When a parallel bilayer of PtSe2 on GaSe sliding from AbbA BcA to AbbA CaB stacking (sites lettered from the bottom, anions in capitals, strained to a common lattice) is calculated with r2SCAN+rVV10 (remark: not checked against measurements; the shear stress is rough), the peak interlayer shear stress (out of AbbA CaB stacking) is 342 MPa. When a parallel bilayer of HfS2 on H-MoTe2 sliding from AbA BcA to AbA CaB stacking (stacking sequence read from the bottom up, capital letters denote anions, lattice-matched by strain) is calculated with r2SCAN+rVV10 (remark: not checked against measurements; rough, as the gap is nearly or fully closed), the peak interlayer shear stress (out of AbA BcA stacking) is 490 MPa. When a parallel bilayer of GaS on H-MoTe2 sliding from AbA BccB to AbA CaaC stacking (sites lettered from the bottom, anions in capitals, strained to a common lattice) is calculated with DFT-LDA (remark: not checked against measurements), the peak interlayer shear stress (out of AbA BccB stacking) is 551 MPa. When an antiparallel bilayer of PtSe2 on ZrS2 sliding from AbC AcB to AbC BaC stacking (sites lettered from the bottom, anions in capitals, strained to a common lattice) is calculated with DFT-LDA (remark: not checked against measurements), the peak interlayer shear stress (out of AbC AcB stacking) is 437 MPa. When a bilayer of MoSSe (S-Mo-Se from the bottom) on WSe2 sliding from AbA BaB to AbA CbC stacking (stacking sequence read from the bottom up, capital letters denote anions, lattice-matched by strain) is calculated with DFT-LDA (remark: not checked against measurements), the maximum interlayer shear stress τ_max (from AbA BaB stacking) is 762 MPa. When a parallel WS2 bilayer whose stacking order changes from AbA BcB to AbA CaC as one layer slides over the other (strain: -2% biaxial, stacking order: bottom → top, anions: uppercase) is calculated with r2SCAN+rVV10 (remark: not checked against measurements), the maximum interfacial shear stress between the sliding layers is 425 MPa, the monolayer (1L) 2D stiffness C11 is 183.8 N/m and the monolayer (1L) 2D stiffness C12 is 39.7 N/m. We ran DFT-LDA on a parallel bilayer of CdI2-type CaCl2 on InSe sliding from AbbA BcA to AbbA CaB stacking (stacking sequence read from the bottom up, capital letters denote anions, lattice-matched by strain) (remark: not checked against measurements) and found that its peak interlayer shear stress (out of AbbA CaB stacking) is 336 MPa. When a bilayer of H-WSTe (S-W-Te from the bottom) on MoSe2 sliding from AbA BaB to AbA CbC stacking (stacking sequence read from the bottom up, capital letters denote anions, lattice-matched by strain) is calculated with DFT-LDA (remark: not checked against measurements), the maximum interlayer shear stress τ_max (from AbA BaB stacking) is 607 MPa. When a bilayer of WSSe (S-W-Se from the bottom) on WSe2 sliding from AbA BaB to AbA CbC stacking (stacking sequence read from the bottom up, capital letters denote anions, lattice-matched by strain) is calculated with DFT-LDA (remark: not checked against measurements), the maximum interlayer shear stress τ_max (from AbA BaB stacking) is 753 MPa. When a parallel bilayer of WSi2N4 on MoSi2N4 sliding from AbBcBbA BcCaCcB to AbBcBbA CaAbAaC stacking (sites lettered from the bottom, anions in capitals, strained to a common lattice) is calculated with DFT-LDA (remark: not checked against measurements), the peak interlayer shear stress (out of AbBcBbA CaAbAaC stacking) is 416 MPa. When bilayer InSe (parallel, AbbA BccB → AbbA CaaC sliding) (strain: +2% biaxial, stacking order: bottom → top, anions: uppercase) is calculated with r2SCAN+rVV10 (remark: not checked against measurements), the maximum interfacial shear stress between the sliding layers is 325 MPa, the monolayer (1L) 2D stiffness C11 is 52.9 N/m and the monolayer (1L) 2D stiffness C12 is 13.4 N/m.